DFT results

- rhombohedral CaCu3S3 [R-3, no. 148], V_S[0] center, 28 atoms/cell: hybrid DFT (HSE06) electronic density of states near the Fermi level (within about 0.4 eV) 0.339 states/eV per atom